Q: What does HSE06 on r2SCAN+rVV10 geometries give for a vacant Al site at the (11-20)-oriented 180° domain wall in w-AlN (armchair polarity-inversion boundary, defect charge -3, one per 107 Å² of interface, migration without kinks or bulging) (remark: not checked against measurements; uncorrected for its images' field, which can attract the wall)?
A: The barrier for the wall to step through the defect (easier direction) is 1.270 eV, the barrier for the wall to step through the defect (harder direction) is 1.270 eV, the highest overall climb for the wall to pass the defect (easier direction) is 2.442 eV and the highest overall climb for the wall to pass the defect (harder direction) is 2.443 eV.

Q: What does r2SCAN+rVV10 give for Si in place of Al at the 180° domain wall on (10-10) in wurtzite AlN (the zigzag inversion boundary IDB*, at +2% biaxial strain across the polar axis, charge +1, one defect per 93 Å² of wall, wall moving held flat) (remark: not checked against measurements; uncorrected for its images' field, which can attract the wall)?
A: The barrier for the wall to step through the defect (easier direction) is 3.021 eV, the barrier for the wall to step through the defect (harder direction) is 3.165 eV, the highest overall climb for the wall to pass the defect (easier direction) is 3.087 eV and the highest overall climb for the wall to pass the defect (harder direction) is 3.165 eV.

Task: estimate the r2SCAN on r2SCAN+rVV10 geometries result for a protonic defect bonded to O at the (100) 180° domain wall of ferroelectric orthorhombic Hf0.5Zr0.5O2 (space group Pca2₁) (unreversed tetragonal mode, in-register polar layers, c-layered cations, q = +1, O site (CN = 3) at nonpolar parent position (0.25, 0.75, 0.25), ADW = 51 Å² per defect, DW motion via intra-tetrahedral O displacement) (remark: not checked against measurements; the fixed cell favours places midway through a step; depends on the cell's width; a lower path may be missing; uncorrected for its images' field, which can attract the wall).
Answer: barrier for the wall to step through the defect (easier direction) 0.590 eV, barrier for the wall to step through the defect (harder direction) 0.652 eV, highest overall climb for the wall to pass the defect (easier direction) 0.652 eV and highest overall climb for the wall to pass the defect (harder direction) 0.656 eV

Q: What does r2SCAN+rVV10 give for substitutional Ta on the Ga site at the 180° domain wall lying in the (10-10) plane of wurtzite GaN (inversion domain boundary of zigzag IDB* type, charge state +2, wall area per defect 99 Å², wall advancing as a flat plane) (remark: not checked against measurements; uncorrected for its images' field, which can attract the wall)?
A: The barrier for the wall to step through the defect (easier direction) is 2.709 eV, the barrier for the wall to step through the defect (harder direction) is 2.925 eV, the highest overall climb for the wall to pass the defect (easier direction) is 3.644 eV and the highest overall climb for the wall to pass the defect (harder direction) is 3.708 eV.

Task: estimate the r2SCAN on r2SCAN+rVV10 geometries result for Si on the Hf sublattice paired with a missing O atom at the 180° ferroelectric domain wall on (010) in polar orthorhombic (Pca2₁) Hf0.5Zr0.5O2 (wall propagation by O passage through the cation plane, tetragonal mode flipped with zero polar-layer shift (local Pbca stacking), (001)-layered cations, total defect charge 0, sites (0, 0, 0) and (0.25, -0.25, 0.25) of the nonpolar prototype cell, 3-fold O site, areal pair density 1/(53 Å²)) (remark: not checked against measurements; the defect partly reverses its neighbours; a lower path may be missing; an upper bound).
Answer: barrier for the wall to step through the defect (easier direction) 0.418 eV, barrier for the wall to step through the defect (harder direction) 0.984 eV, highest overall climb for the wall to pass the defect (easier direction) 1.721 eV and highest overall climb for the wall to pass the defect (harder direction) 1.721 eV

Q: What does HSE06 on r2SCAN+rVV10 geometries give for a dopant–vacancy pair (Mg on Ti, vacancy on O) at the 180° domain wall parallel to (100) in tetragonal BaTiO3 (ab plane clamped to a SrTiO3 substrate, net defect charge 0, positions (0.5, 0.5, 0.5) and (0.5, 0.5, 0) in the non-polar parent unit cell, 65 Å² of wall per defect pair, wall kept flat as it moves) (remark: not checked against measurements; the defect partly reverses its neighbours; may not be converged with the cell's length)?
A: The barrier for the wall to step through the defect (easier direction) is 0.168 eV, the barrier for the wall to step through the defect (harder direction) is 0.174 eV, the highest overall climb for the wall to pass the defect (easier direction) is 0.440 eV and the highest overall climb for the wall to pass the defect (harder direction) is 0.479 eV.

Q: What does r2SCAN on r2SCAN+rVV10 geometries give for an Sc_Ga + O_N complex at the (21-30)-plane 180° domain wall in wurtzite GaN (IDB* with kinks 2.5 u.c. apart, migration step = shift of the existing kinks, q = +1, r1 = (0.333, 0.667, 0), r2 = (0.333, 0.667, -0.5) (fractional, nonpolar parent cell), A_wall = 87 Å² per defect) (remark: not checked against measurements; uncorrected for its images' field, which can attract the wall)?
A: The barrier for the wall to step through the defect (easier direction) is 0.708 eV, the barrier for the wall to step through the defect (harder direction) is 0.878 eV, the highest overall climb for the wall to pass the defect (easier direction) is 1.277 eV and the highest overall climb for the wall to pass the defect (harder direction) is 1.525 eV.

Task: estimate the r2SCAN on r2SCAN+rVV10 geometries result for W-for-Ti substitution at the (100) 180° domain wall of tetragonal BaTiO3 (epitaxially strained to SrTiO3 (a and b fixed), charge state q = +2, defect at fractional coordinates (0.5, 0.5, 0.5) of the non-polar parent cell, one defect per 65 Å² of wall, planar wall motion) (remark: not checked against measurements; uncorrected for its images' field, which can attract the wall).
Answer: barrier for the wall to step through the defect (easier direction) 0.260 eV, barrier for the wall to step through the defect (harder direction) 0.260 eV, highest overall climb for the wall to pass the defect (easier direction) 0.314 eV and highest overall climb for the wall to pass the defect (harder direction) 0.314 eV

Q: What does r2SCAN on r2SCAN+rVV10 geometries give for a positively charged hydrogen interstitial bound to N at the 180° domain wall on the (21-30) plane of wurtzite AlN (IDB*, kink density 1 per 2.5 cells, wall displacement via kink migration, charge +1, wall coverage one defect per 82 Å²) (remark: not checked against measurements; the defect partly reverses its neighbours; uncorrected for its images' field, which can attract the wall)?
A: The barrier for the wall to step through the defect (easier direction) is 0.777 eV, the barrier for the wall to step through the defect (harder direction) is 0.779 eV, the highest overall climb for the wall to pass the defect (easier direction) is 1.573 eV and the highest overall climb for the wall to pass the defect (harder direction) is 1.677 eV.

Task: estimate the LDA on r2SCAN+rVV10 geometries result for the Zn_Li defect at the (11-20) 180° domain wall in R3c LiNbO3 (Y domain wall, defect in charge state +1 at fractional (0.25, 0.25, 0.25) of the non-polar rhombohedral parent cell, 82 Å² of wall area per defect) (remark: not checked against measurements; uncorrected for its images' field, which can attract the wall).
Answer: barrier for the wall to step through the defect (easier direction) 0.162 eV, barrier for the wall to step through the defect (harder direction) 0.169 eV, highest overall climb for the wall to pass the defect (easier direction) 0.200 eV and highest overall climb for the wall to pass the defect (harder direction) 0.210 eV

Q: What does r2SCAN+rVV10 give for substitutional Lu on the Al site at the 180° domain wall lying in the (10-10) plane of wurtzite AlN (inversion domain boundary of zigzag IDB* type, charge state 0, wall area per defect 93 Å², wall advancing as a flat plane) (remark: not checked against measurements)?
A: The barrier for the wall to step through the defect (easier direction) is 3.210 eV, the barrier for the wall to step through the defect (harder direction) is 3.313 eV, the highest overall climb for the wall to pass the defect (easier direction) is 3.286 eV, the highest overall climb for the wall to pass the defect (harder direction) is 3.313 eV and the barrier for the same area of wall without the defect is 3.109 eV.

Task: estimate the LDA on r2SCAN+rVV10 geometries result for an O vacancy at the 180° domain wall on (010) in polar orthorhombic (Pca2₁) HfO2 (no sign change of the tetragonal X2⁻ mode, polar layers in register, net charge 0, defect at fractional position (0.25, 0.25, 0.25) of the nonpolar parent, O site with CN = 4, wall area 53 Å² per defect, wall migration by the shift-inside path (O stays in its cation tetrahedron)) (remark: not checked against measurements).
Answer: barrier for the wall to step through the defect (easier direction) 0.178 eV, barrier for the wall to step through the defect (harder direction) 0.248 eV, highest overall climb for the wall to pass the defect (easier direction) 0.265 eV, highest overall climb for the wall to pass the defect (harder direction) 0.267 eV and barrier for the same area of wall without the defect 0.191 eV

Task: estimate the LDA on r2SCAN+rVV10 geometries result for substitutional In on the Ga site at the 180° domain wall lying in the (10-10) plane of wurtzite GaN (inversion domain boundary of zigzag IDB* type, charge state 0, wall area per defect 99 Å², wall advancing as a flat plane) (remark: not checked against measurements).
Answer: barrier for the wall to step through the defect (easier direction) 3.578 eV, barrier for the wall to step through the defect (harder direction) 3.659 eV, highest overall climb for the wall to pass the defect (easier direction) 3.677 eV, highest overall climb for the wall to pass the defect (harder direction) 3.684 eV and barrier for the same area of wall without the defect 3.459 eV

Q: What does r2SCAN on r2SCAN+rVV10 geometries give for Hf dopant on the Zr site at the 180° (010) domain wall in orthorhombic Pca2_1 ZrO2 (sign-flipped tetragonal distortion, zero polar-layer shift, Pbca-like at the wall, q = 0, defect at x = 0, y = 0, z = 0 of the nonpolar parent cell, areal density 1/(54 Å²) on the wall, wall migration with oxygen passing through the plane of cations) (remark: not checked against measurements)?
A: The barrier for the wall to step through the defect (easier direction) is 0.733 eV, the barrier for the wall to step through the defect (harder direction) is 0.739 eV, the highest overall climb for the wall to pass the defect (easier direction) is 0.735 eV, the highest overall climb for the wall to pass the defect (harder direction) is 0.739 eV and the barrier for the same area of wall without the defect is 0.688 eV.

Q: What does HSE06 on r2SCAN+rVV10 geometries give for substitutional O on the N site at the 180° domain wall lying in the (10-10) plane of wurtzite AlN (inversion domain boundary of zigzag IDB* type, charge state +1, wall area per defect 185 Å², wall advancing as a flat plane) (remark: not checked against measurements; uncorrected for its images' field, which can attract the wall)?
A: The barrier for the wall to step through the defect (easier direction) is 5.477 eV, the barrier for the wall to step through the defect (harder direction) is 5.691 eV, the highest overall climb for the wall to pass the defect (easier direction) is 6.086 eV and the highest overall climb for the wall to pass the defect (harder direction) is 6.086 eV.

Q: What does r2SCAN on r2SCAN+rVV10 geometries give for Sc_Al–V_N pair at the 180° (11-20) DW in wurtzite-phase AlN (armchair inversion DW, two-site defect carrying charge +1 at (0.333, 0.667, 0) and (0.333, 0.667, -0.5) in the high-symmetry nonpolar cell, 1 per 107 Å² of DW, motion in the flat-wall approximation) (remark: not checked against measurements; uncorrected for its images' field, which can attract the wall)?
A: The barrier for the wall to step through the defect (easier direction) is 1.672 eV, the barrier for the wall to step through the defect (harder direction) is 1.697 eV, the highest overall climb for the wall to pass the defect (easier direction) is 2.211 eV and the highest overall climb for the wall to pass the defect (harder direction) is 2.457 eV.

Task: estimate the HSE06 on r2SCAN+rVV10 geometries result for substitutional La on the Al site at the 180° domain wall lying in the (21-30) plane of wurtzite AlN (IDB*, kink density 1 per 2.5 cells, wall displacement via kink migration, charge 0, wall coverage one defect per 82 Å²) (remark: not checked against measurements).
Answer: barrier for the wall to step through the defect (easier direction) 0.727 eV, barrier for the wall to step through the defect (harder direction) 0.795 eV, highest overall climb for the wall to pass the defect (easier direction) 1.205 eV, highest overall climb for the wall to pass the defect (harder direction) 1.238 eV and barrier for the same area of wall without the defect 1.011 eV

Q: What does r2SCAN+rVV10 give for La dopant on the Hf site at the 180° (010) domain wall in orthorhombic Pca2_1 Hf0.5Zr0.5O2 (with the tetragonal pattern kept and the polar layers in register, cations ordered in planes that alternate along c, at -2% biaxial strain across the polar axis, charge -1, defect at (0, 0, 0) of the non-polar parent's cell, one defect per 53 Å² of wall, wall moving with oxygen staying in its cation tetrahedron) (remark: not checked against measurements; the periodic cell distorts the wall's potential step; a lower state, in which the wall leaves or distant rows reverse, isn't counted; corrected for a drift in the clean cell's energy; uncorrected for its images' field, which can attract the wall)?
A: The barrier for the wall to step through the defect (easier direction) is 0.205 eV and the barrier for the wall to step through the defect (harder direction) is 0.240 eV.

Task: estimate the r2SCAN+rVV10 result for substitutional Sn on the Al site at the 180° domain wall lying in the (11-20) plane of wurtzite AlN (armchair polarity-inversion boundary, defect charge +1, one per 107 Å² of interface, migration without kinks or bulging) (remark: not checked against measurements; uncorrected for its images' field, which can attract the wall).
Answer: barrier for the wall to step through the defect (easier direction) 1.923 eV, barrier for the wall to step through the defect (harder direction) 1.923 eV, highest overall climb for the wall to pass the defect (easier direction) 2.169 eV and highest overall climb for the wall to pass the defect (harder direction) 2.169 eV

Task: estimate the r2SCAN+rVV10 result for an O vacancy at the 180° domain wall on (010) in polar orthorhombic (Pca2₁) Hf0.5Zr0.5O2 (Pbca-like wall with tetragonal mode reversed and polar layers in registry, layered cation order along c, q = 0, defect at (0.25, 0.75, 0.25) in the nonpolar parent cell, 3-fold coordinated O site, one defect per 53 Å² of wall, wall motion with O passing through the cation plane) (remark: not checked against measurements).
Answer: barrier for the wall to step through the defect (easier direction) 0.675 eV, barrier for the wall to step through the defect (harder direction) 0.744 eV, highest overall climb for the wall to pass the defect (easier direction) 0.795 eV, highest overall climb for the wall to pass the defect (harder direction) 0.809 eV and barrier for the same area of wall without the defect 0.743 eV

Task: estimate the PBEsol on r2SCAN+rVV10 geometries result for an O vacancy at the 180° domain wall on (010) in polar orthorhombic (Pca2₁) ZrO2 (opposite tetragonal-mode signs in the two domains, no polar-layer offset (locally Pbca), q = +2, defect at nonpolar parent coordinates (0.25, 0.25, 0.25), 4-coordinate O site, 54 Å² of DW per defect, DW motion with O crossing the cation plane) (remark: not checked against measurements; uncorrected for its images' field, which can attract the wall).
Answer: barrier for the wall to step through the defect (easier direction) 1.026 eV, barrier for the wall to step through the defect (harder direction) 1.117 eV, highest overall climb for the wall to pass the defect (easier direction) 1.194 eV and highest overall climb for the wall to pass the defect (harder direction) 1.194 eV

Task: estimate the HSE06 on r2SCAN+rVV10 geometries result for F dopant on the O site at the 180° (010) domain wall in orthorhombic Pca2_1 Hf0.5Zr0.5O2 (Pbca-like wall with tetragonal mode reversed and polar layers in registry, layered cation order along c, q = +1, defect at (0.25, 0.25, 0.25) in the nonpolar parent cell, 4-fold coordinated O site, one defect per 53 Å² of wall, wall motion with O passing through the cation plane) (remark: not checked against measurements; uncorrected for its images' field, which can attract the wall).
Answer: barrier for the wall to step through the defect (easier direction) 0.938 eV, barrier for the wall to step through the defect (harder direction) 0.980 eV, highest overall climb for the wall to pass the defect (easier direction) 0.990 eV and highest overall climb for the wall to pass the defect (harder direction) 0.999 eV

Task: estimate the r2SCAN+rVV10 result for La dopant on the Hf site at the 180° (010) domain wall in orthorhombic Pca2_1 HfO2 (sign-flipped tetragonal distortion, zero polar-layer shift, Pbca-like at the wall, q = -1, defect at x = 0, y = 0, z = 0 of the nonpolar parent cell, areal density 1/(106 Å²) on the wall, wall migration with oxygen passing through the plane of cations) (remark: not checked against measurements; uncorrected for its images' field, which can attract the wall).
Answer: barrier for the wall to step through the defect (easier direction) 1.544 eV, barrier for the wall to step through the defect (harder direction) 1.656 eV, highest overall climb for the wall to pass the defect (easier direction) 1.698 eV and highest overall climb for the wall to pass the defect (harder direction) 1.786 eV

Task: estimate the r2SCAN+rVV10 result for K-for-Ba substitution at the (100) 180° domain wall of tetragonal BaTiO3 (epitaxially strained to SrTiO3 (a and b fixed), charge state q = -1, defect at fractional coordinates (0, 0, 0) of the non-polar parent cell, one defect per 65 Å² of wall, planar wall motion) (remark: not checked against measurements; uncorrected for its images' field, which can attract the wall).
Answer: barrier for the wall to step through the defect (easier direction) 0.343 eV, barrier for the wall to step through the defect (harder direction) 0.345 eV, highest overall climb for the wall to pass the defect (easier direction) 0.345 eV and highest overall climb for the wall to pass the defect (harder direction) 0.345 eV

Q: What does r2SCAN+rVV10 give for Hf in place of Al at the 180° domain wall on (21-30) in wurtzite AlN (an IDB* with a kink every 2½ cells, whose step moves those kinks, at +4% biaxial strain across the polar axis, charge +1, one defect per 83 Å² of wall) (remark: not checked against measurements; uncorrected for its images' field, which can attract the wall)?
A: The barrier for the wall to step through the defect (easier direction) is 0.443 eV, the barrier for the wall to step through the defect (harder direction) is 0.447 eV, the highest overall climb for the wall to pass the defect (easier direction) is 0.806 eV and the highest overall climb for the wall to pass the defect (harder direction) is 0.814 eV.

Q: What does r2SCAN+rVV10 give for tetragonal PbTiO3, 180° DW, (100) wall plane, V_O at the wall (epitaxially strained to SrTiO3 (a and b fixed), charge state q = +2, defect at fractional coordinates (0.5, 0.5, 0) of the non-polar parent cell, one defect per 65 Å² of wall, planar wall motion) (remark: not checked against measurements; the defect partly reverses its neighbours; uncorrected for its images' field, which can attract the wall)?
A: The barrier for the wall to step through the defect (easier direction) is 0.194 eV, the barrier for the wall to step through the defect (harder direction) is 0.194 eV, the highest overall climb for the wall to pass the defect (easier direction) is 0.563 eV and the highest overall climb for the wall to pass the defect (harder direction) is 0.565 eV.

Q: What does HSE06 on r2SCAN+rVV10 geometries give for substitutional Sr on the Al site at the 180° domain wall lying in the (10-10) plane of wurtzite AlN (inversion domain boundary of zigzag IDB* type, charge state -1, wall area per defect 93 Å², wall advancing as a flat plane) (remark: not checked against measurements; uncorrected for its images' field, which can attract the wall)?
A: The barrier for the wall to step through the defect (easier direction) is 3.489 eV, the barrier for the wall to step through the defect (harder direction) is 3.766 eV, the highest overall climb for the wall to pass the defect (easier direction) is 3.699 eV and the highest overall climb for the wall to pass the defect (harder direction) is 3.786 eV.

Q: What does r2SCAN on r2SCAN+rVV10 geometries give for Y in place of Ga at the 180° domain wall on (21-30) in wurtzite GaN (an IDB* with a kink every 2½ cells, whose step moves those kinks, charge 0, one defect per 87 Å² of wall) (remark: not checked against measurements)?
A: The barrier for the wall to step through the defect (easier direction) is 0.846 eV, the barrier for the wall to step through the defect (harder direction) is 0.860 eV, the highest overall climb for the wall to pass the defect (easier direction) is 1.284 eV, the highest overall climb for the wall to pass the defect (harder direction) is 1.366 eV and the barrier for the same area of wall without the defect is 1.135 eV.

Q: What does r2SCAN on r2SCAN+rVV10 geometries give for Sc dopant on the Hf site at the 180° (010) domain wall in orthorhombic Pca2_1 HfO2 (sign-flipped tetragonal distortion, zero polar-layer shift, Pbca-like at the wall, q = -1, defect at x = 0, y = 0, z = 0 of the nonpolar parent cell, areal density 1/(53 Å²) on the wall, wall migration with oxygen passing through the plane of cations) (remark: not checked against measurements; uncorrected for its images' field, which can attract the wall)?
A: The barrier for the wall to step through the defect (easier direction) is 0.938 eV, the barrier for the wall to step through the defect (harder direction) is 0.941 eV, the highest overall climb for the wall to pass the defect (easier direction) is 0.938 eV and the highest overall climb for the wall to pass the defect (harder direction) is 0.941 eV.

Task: estimate the r2SCAN+rVV10 result for Al dopant on the Hf site at the 180° (010) domain wall in orthorhombic Pca2_1 Hf0.5Zr0.5O2 (with the tetragonal pattern reversed and the polar layers in register, which is locally Pbca, cations ordered in planes that alternate along c, at +1% biaxial strain across the polar axis, charge -1, defect at (0, 0, 0) of the non-polar parent's cell, one defect per 53 Å² of wall, wall moving with oxygen crossing the cation plane) (remark: not checked against measurements; uncorrected for its images' field, which can attract the wall).
Answer: barrier for the wall to step through the defect (easier direction) 0.638 eV, barrier for the wall to step through the defect (harder direction) 0.912 eV, highest overall climb for the wall to pass the defect (easier direction) 1.089 eV and highest overall climb for the wall to pass the defect (harder direction) 1.090 eV

Task: estimate the HSE06 on r2SCAN+rVV10 geometries result for the N_O defect at the (11-20) 180° domain wall in R3c LiNbO3 (Y domain wall, defect in charge state -1 at fractional (0.625, 0.875, 0.25) of the non-polar rhombohedral parent cell, 82 Å² of wall area per defect) (remark: not checked against measurements; uncorrected for its images' field, which can attract the wall).
Answer: barrier for the wall to step through the defect (easier direction) 0.101 eV, barrier for the wall to step through the defect (harder direction) 0.222 eV, highest overall climb for the wall to pass the defect (easier direction) 0.219 eV and highest overall climb for the wall to pass the defect (harder direction) 0.253 eV

Task: estimate the PBEsol on r2SCAN+rVV10 geometries result for Bi in place of Ba at the 180° domain wall on (100) in tetragonal BaTiO3 (with a and b clamped to SrTiO3, charge +1, defect at (0, 0, 0) of the non-polar parent's cell, one defect per 65 Å² of wall, wall moving held flat) (remark: not checked against measurements; the defect partly reverses its neighbours; uncorrected for its images' field, which can attract the wall).
Answer: barrier for the wall to step through the defect (easier direction) 0.150 eV, barrier for the wall to step through the defect (harder direction) 0.501 eV, highest overall climb for the wall to pass the defect (easier direction) 0.510 eV and highest overall climb for the wall to pass the defect (harder direction) 0.511 eV